interstitial O near the interface of amorphous HfO2 on amorphous InGaZn4O7, 1.0 Å into the amorphous InGaZn4O7 from interface 2, bonded to 2 O at charge +2, bonded to 2 Hf + 1 Zn at charge -2; TASK (remark: one site in one model; one charge is only metastable; the glass itself may hold the carrier; the defect moves or rebonds away from this site; the same calculation in HSE06 missed its lab check); E(+1/0) − EV, with EV of amorphous InGaZn4O7 -0.06 eV